{"formula": "SiH2(NHtBu)2 adsorbed on bare monoclinic HfO2(-111)", "case": "molecular adsorbate, areal density 0.76 nm⁻²", "xc": "r2SCAN+rVV10", "remark": "at best metastable, as a reacted form is lower in r2SCAN+rVV10", "largest-magnitude change in C-N bond length on adsorption (signed) [Å]": 0.040}